First-principles data

CCSD(T)//ωB97X-D3(BJ) run on the gas-phase ion-pair formation e⁻ + ZrCl(OEt) → ZrCl⁺ + OEt⁻ + e⁻ (remark: not checked against measurements; a ground state's spin is unsure) finished: thermochemical threshold energy at 0 K = 10.28 eV
ωB97M-V/SMD//B3LYP-D4 with no outer waters run on aqueous-phase [Fe(NO₂)(H₂O)₅]2+, pentagonal bipyramidal, sextet, ligand bound by 2 O; ligand, in any protonation state: nitrite finished: lowest Wiberg bond order from Fe to the ligand's O = 0.26, highest Wiberg bond order from Fe to the ligand's O = 0.27, lowest Wiberg bond order from Fe to water = 0.18, highest Wiberg bond order from Fe to water = 0.26
PBE0-D3(BJ) run on gas-phase reaction cyclo[C(C(CH3)2)CHCHC(CH2)CHCH] → cyclo[C(C(CH2)(CH3))CHCHC(CH2)CHCH] + H finished: reaction enthalpy at 298 K = 270.3 kJ/mol, reaction entropy at 298 K and 1 bar = 117 J/(mol K)
r2SCAN on HSE06 geometries run on ordered Hf₀.₅Zr₀.₅O₂ in Pc, #7, Si incorporated on the Hf sublattice, polar orthorhombic phase, Hf and Zr in alternate (001) planes, charge +1, spin 1/2, about C1 symmetry, nucleus: Hf with 7 O at 2.04 to 2.22 Å, 2.04 Å from the atom with the most spin finished: net spin on the atom (in its Voronoi cell) = -0.017 electrons
transition-state theory on HSE06-D3(BJ)//r2SCAN+rVV10 run on Si₀.₅Ge₀.₅(100) 2×1 with a single Cl bonded to each dimer atom, etch step Cl2(g) → 2 Cl (together on the site's own Si), with the surface's Ge-Si (the named bond) and Si-Cl parted (the first reaction of Cl2 near the Si-Ge back bond of (*Ge)(*Si)SiCl2; once the site has reacted with 1 Cl2), periodic surface cell, 1.22 nm² in area (remark: r2SCAN+rVV10 missed its lab check on barriers; a higher saddle may lie on the way; another bond may react more easily; includes the strain of a crowded layer; one random arrangement of the alloy) finished: log10 of the rate of crossing the barrier in s⁻¹ (from the gas at 1 Torr, per free site, 25 °C) = -9.7, log10 of the rate of crossing the barrier in s⁻¹ (from the gas at 1 Torr, per free site, 250 °C) = -4.5, log10 of the rate of crossing the barrier in s⁻¹ (from the gas at 1 Torr, per free site, 600 °C) = -1.6, log10 of the rate constant of crossing the barrier in s⁻¹ (from the adsorbed state, 25 °C) = -3.5, log10 of the rate constant of crossing the barrier in s⁻¹ (from the adsorbed state, 250 °C) = 3.0
ωB97M-V//ωB97X-D3(BJ) run on gaseous NCO, name: the neutral radical of the isocyanato ligand (remark: not checked against measurements) finished: vertical ionization energy = 11.99 eV, vertical electron affinity = 3.34 eV, anion vertical detachment energy = 3.64 eV
transition-state theory on HSE06-D3(BJ)//r2SCAN+rVV10 run on amorphous SiO₂ with 4.1×10¹⁴ OH/cm², reaction [C4H9O3P]H* + HfCp(NMe2)3 → [C4H9O3P]Hf(C5H5)(NMe2)2* + HNMe2 (HfCp(NMe2)3 = (cyclopentadienyl)tris(dimethylamido)hafnium) at a full inhibitor layer of butylphosphonic acid (bound by BuPO3H2 + OH* → PC4H10O3* + H2O; 3.4 per nm²), surface cell area 1.45 nm², p = 10 Pa (remark: not checked against measurements; from a constrained structure, not a true saddle; one patch of a glass that a learned potential made; the slab has a lower form; the top may be a constrained point on the way into the layer; with estimated vibrations) finished: log10 of the net rate per site in s⁻¹, ignoring competing reactions (150 °C) = -3.8, log10 of the net rate per site in s⁻¹, ignoring competing reactions (250 °C) = -4.0, log10 of the net rate per site in s⁻¹, ignoring competing reactions (350 °C) = -4.2
RPBE//rev-vdW-DF2 run on SiH₂F₂* → SiH₂F* + F* on Mo(321) (remark: it probably has a faster way to split; further bonds break past the saddle) finished: activation barrier from the adsorbed reactant = 0.29 eV, energy of the transition state relative to the gas-phase reactant = -1.06 eV
PBEsol run on otherwise H-covered Si(110), band of the antisymmetric Si-H stretch of SiH3 bonded to Si (one mode per cell) at the reacting site after the step SiH3Cl(g) → SiH3* + Cl* (at two bonded surface atoms (bare Si and bare Si)), 1.3 nm² cell (remark: not checked against measurements; the product may have lower forms) finished: infrared intensity (per cell, field normal to the surface) = 4.0 km/mol
ωB97M-V//r2SCAN+rVV10 run on amorphous Al2O3 with 7.2 OH per nm², reaction O-H* + AlMe3 → O-AlMe2* + CH4 (AlMe3 = trimethylaluminium) at a full inhibitor layer of acetic acid (bound by AcOH + OH* → C2H3O2* + H2O; 5.4 per nm²), less one molecule per cell,, 1.11 nm² cell (remark: not checked against measurements; one patch of a glass that a learned potential made; the reference layer relaxed to a lower form; the slab has a lower form) finished: reaction energy (from the separated reactants to the adsorbed products) = -2.30 eV, reaction energy (from the separated reactants to the separated products) = -2.15 eV
r2SCAN+rVV10 run on a shorted capacitor of tetragonal (P4mm) KNbO3 (001) between NiO2-ended LaNiO3(001) electrodes, 17 cation planes thick, ending in KO, cubic perovskite LaNiO3 strained to fit the film, abrupt single-domain model (remark: this method missed its lab check; sensitive to spin; carriers spilled into the film in r2SCAN+rVV10, so barriers and fields reflect a pinned band edge, not the interface; includes any change in the interface's bonding) finished: change in the electron barrier on polarization switching (pointing away from the electrode minus toward it) = 0.79 eV, change in the electron barrier on polarization switching (pointing away from the electrode minus toward it, scaled to a thick film) = 1.08 eV, effective screening length = 0.127 Å
RPBE ΔSCF on r2SCAN+rVV10 geometries run on (2×2) phase of fcc-site O on Ir(111) at 1/4 ML coverage, Cl atom (bonded to B) of intact adsorbed BCl3, at a coverage of 0.98/nm² (remark: its lab check passed, but had no case like this; partly dissociated, with a bond stretched by over 18%; a bond of the surface opens) finished: core-level Cl 2p3/2 binding energy (from the Fermi level, calibrated to one measured line) = 198.58 eV
r2SCAN run on amorphous Ga2O3, O atom (bonded to 3 Ga; 3.56 Å from the defect) at interstitial H (charge +1; as a hydroxyl; nearest metals Ga at 2.3 Å, Ga at 2.3 Å, Ga at 2.8 Å, Ga at 2.8 Å and Ga at 3.2 Å) (remark: such values missed their lab check; a learned potential made the glass) finished: quadrupole coupling C_Q of ¹⁷O = 5.19 MHz, field-gradient asymmetry η = 0.15
DD-PBE0 on HSE06 geometries run on MgO in Fm-3m, vacancy of O next to a vacancy of O, charge +1, spin 1/2, about D2h symmetry, nucleus: O with 6 Mg at 2.09 to 2.13 Å, 2.09 Å from the atom with the most spin, mean of 8 alike finished: isotropic ¹⁷O hyperfine coupling a = -9.62 MHz, axial ¹⁷O hyperfine coupling b (A∥ = a + 2b) = -2.24 MHz, quadrupole coupling eQVzz/h of ¹⁷O = -0.46 MHz, net spin on the atom (in its Voronoi cell) = 0.014 electrons
rev-vdW-DF2//r2SCAN+rVV10 run on Ru(0001) (clean surface), (2,4-dimethylpentadienyl)(ethylcyclopentadienyl)ruthenium adsorbed on a full inhibitor layer of trimethoxy(propyl)silane (bound by Si(nPr)(OMe)3 → SiC6H15O3* + ½ H2; 1.9 per nm²), less one molecule per cell,, 1.57 nm² of surface per supercell (remark: not checked against measurements) finished: molecular adsorption energy (negative if bound) = -0.93 eV
optB88-vdW//rev-vdW-DF2 run on CH3CH(CH3)NCCHNC(CH3)CH3 adsorbed on Co/Si-terminated CoSi(100) (remark: the same calculation in rev-vdW-DF2 missed its lab check) finished: adsorption energy (negative if bound) = -3.55 eV, formation energy (against CH4(g), NH3(g) and H2(g)) = 6.17 eV
r2SCAN-D4//ωB97X-D3(BJ) run on gas-phase dissociative ionization e⁻ + ZrCl4(py) → ZrCl4 + pyridine⁺ + 2 e⁻, py: pyridine (remark: not checked against measurements) finished: thermochemical threshold energy at 0 K = 9.75 eV
PBEsol on HSE06 geometries run on monoclinic HfO2 in P21/c, Cu on Hf's site, charge -1, spin 1, about C1 symmetry, nucleus: O with 1 Cu at 2.12 Å and 3 Hf at 2.13 to 2.23 Å, 2.12 Å from the atom with the most spin (remark: the ground state is unsure) finished: isotropic ¹⁷O hyperfine coupling a = -20.1 MHz, axial ¹⁷O hyperfine coupling b (A∥ = a + 2b) = -9.18 MHz, quadrupole coupling eQVzz/h of ¹⁷O = -2.97 MHz, net spin on the atom (in its Voronoi cell) = 0.113 electrons
scalar-relativistic LDA run on pair of neutral K and Nb atoms in vacuum, lowest electronic state found, relative to the separated-atom limit (remark: not checked against measurements) finished: interaction energy (0.6 Å apart) = 810.5 eV, interaction energy (0.7 Å apart) = 497.3 eV, interaction energy (0.8 Å apart) = 311.7 eV, interaction energy (0.9 Å apart) = 194.1 eV, interaction energy (1 Å apart) = 124.6 eV, interaction energy (1.1 Å apart) = 82.36 eV
ωB97M-V/SMD//B3LYP-D4 run on oxidation by aqueous HO₂⁻ of the Ge–Ge bond in germanium modeled as a GeH₂(OH)–GeH₃ cluster, single-step oxidation in 1 M etchant, 3 extra water molecules treated explicitly (remark: this method missed its lab check) finished: Gibbs energy of the reactant complex relative to the separated reactants (25 °C) = 14.5 kJ/mol, Gibbs energy of the transition state relative to the separated reactants (2 Ge-O bonds form, Ge-Ge breaks, O-O breaks and H transfer, 25 °C) = 86.0 kJ/mol, Gibbs energy of the product complex relative to the separated reactants (25 °C) = -350.2 kJ/mol
r2SCAN+rVV10 run on unsupported 6-cation-layer (001) slab cleaved from ferroelectric o-ZrO₂ (Pca21), polar axis along c, under -3% biaxial strain, clean surfaces labeled by the as-cut polarization (remark: not checked against measurements; the film left that phase as it relaxed, and what it became depends on the search) finished: mean bond length of O bound to 2 cations (at the polarization's positive face) = 2.02 Å, mean Bader charge of O bound to 2 cations (at the polarization's positive face) = -1.26 e, mean bond length of O bound to 4 cations (at the polarization's positive face) = 2.24 Å, mean Bader charge of O bound to 4 cations (at the polarization's positive face) = -1.33 e
r2SCAN+rVV10 run on interstitial O at the 180° domain wall on (010) in polar orthorhombic (Pca21) Hf0.5Zr0.5O2, wall preserving the tetragonal pattern and polar-layer registry, alternating cation layers stacked along c, defect of charge -2 at (0, 0, 0.5) in the nonpolar parent cell, one per 53 Å² of wall (remark: not checked against measurements; the defect partly reverses its neighbours; the defect changes its form as the wall passes; uncorrected for its images' field, which can attract the wall) finished: size of its energy difference between the two domains = 0.000 eV
RPBE//rev-vdW-DF2 run on CH₃C(CH₂)CH₃ on Al/Sc-terminated Al₃Sc(111) (remark: the same calculation in rev-vdW-DF2 missed its lab check) finished: adsorption energy (negative if bound) = 0.06 eV, formation energy (against CH4(g) and H2(g)) = 3.74 eV
ωB97M-V/SMD//B3LYP-D4 run on aqueous reaction H2O + H15FOSi10 (SMILES O[Si]1(F)[SiH]2[SiH2][SiH]3[SiH2][SiH]([SiH2]2)[SiH2][SiH]1[SiH2]3) → H17FO2Si10 (SMILES O[Si](O)(F)[SiH]1[SiH2][SiH]2[SiH2][SiH2][SiH2][SiH]([SiH2]2)[SiH2]1), 1 M undissociated species in pure water, implicit solvent only (remark: checked against only a few measurements) finished: Gibbs energy of reaction at 25 °C = -79.3 kJ/mol, electronic energy of reaction = -103.6 kJ/mol